Pd5Al3 (space group Pbam), Ga replacing Al (8-fold site), 1 in 12 by r2SCAN+SOC → DOS within ~0.4 eV of EF 0.321 states/eV per atom
Rb2NaMnH6 (space group P-3m1), (11-20) surface, 5.9 Å film by r²SCAN → CBM depth below vacuum 1.15 eV
L10 FeNi(110) surface, 7.0 Å film by r²SCAN → electron work function 4.63 eV
Sc2RuIr(110) surface (space group Fm-3m), 4.5 Å film by HSE → theoretical band-gap energy 0.00 eV
U2SbN2(100) surface (space group I4/mmm), 3.8 Å film by PBEsol+D3(BJ)-ATM → DOS within ~0.2 eV of EF 1.542 states/eV per atom, electron spin polarization in an energy window around EF 86.97 %, largest local spin magnetic moment μ_spin 1.057 Bohr magnetons
CdZn4S3Te2(100) surface (space group Imm2), 8.1 Å film by HSE → theoretical direct band gap 2.359 eV
SrHN (space group I4mm) by optB88-vdW → V/N 14.5 Å³/atom
Sc3CoAl5 (space group Amm2), neutral Sc-on-Al antisite (6-fold site), 36-atom cell by GGA-PBEsol → DOS within ~0.4 eV of EF 0.575 states/eV per atom
Ag2PbMnCl6 (space group R-3) by PET-OMat-S (machine-learned potential) → bulk modulus 31 GPa
CaMg2Pd9 (space group P4/mmm), neutral Pd vacancy (site 2 of 4), 24-atom cell by OFR2 → DOS within ~0.4 eV of EF 0.771 states/eV per atom
Ca6ZnGa(100) surface (space group I4/mmm), 5.2 Å film by LDA → electron work function 2.87 eV
LaNi2SbN (space group Cmcm), (100) surface, 3.8 Å film by r²SCAN → surface energy σ 1.07 J/m^2
LiSnBr3 (space group P-1), S replacing Br (next to 1 Li), 1 in 18 by r²SCAN → cell spin magnetic moment 1 Bohr magnetons, largest local spin magnetic moment μ_spin 0.231 Bohr magnetons
LaPdGa2Al4 (space group P4/mmm), Au substituting for Pd, 1 in 4 by HSE → DOS within ~0.4 eV of EF 0.171 states/eV per atom
rock salt yttrium nitride (space group Fm-3m), Ir replacing Y, 1 in 16 by MACE-MPA-0+D3(BJ) (machine-learned potential) → substitution energy E_sub 6.20 eV
MnFe3PtPd, (110)-cut slab, about 8 Å thick (on the ordered crystal's own axes), with Cr for the outermost Mn by r²SCAN → DOS within ~0.2 eV of EF 0.653 states/eV per atom, electron spin polarization in an energy window around EF -28.42 %, largest local spin magnetic moment μ_spin 3.696 Bohr magnetons
La3Al2Sn2(100) surface (space group Immm), 6.6 Å film by r²SCAN → surface energy σ 1.02 J/m^2
MgCd2Se3(10-10) surface (space group P-3m1), 13.7 Å film by TASK → ionization energy 6.09 eV
TiWCo3Al3 (space group P-4m2) by rVV10 → DOS within ~0.4 eV of EF 1.120 states/eV per atom, electron spin polarization in an energy window around EF 1.62 %, largest local spin magnetic moment μ_spin 0.485 Bohr magnetons
double perovskite In2MnNiO6(010) surface, 10.6 Å film by SevenNet-0 (machine-learned potential) → surface energy σ 1.04 J/m^2
WVO4(110) surface (space group I4_1md), 4.7 Å film by HSE → theoretical band-gap energy 1.39 eV
IrRuO4 (space group P21/c) by MACE-MPA-0 (machine-learned potential) → bulk modulus 270 GPa
Pd3Al (space group P4/mbm), neutral Al monovacancy, 32-atom cell, Pd-rich by PET-MAD-S 1.6 (machine-learned potential) → defect formation enthalpy ΔHf 0.98 eV
CaPdNiAl5 (space group Imm2) by SevenNet-0 (machine-learned potential) → V/N 17.7 Å³/atom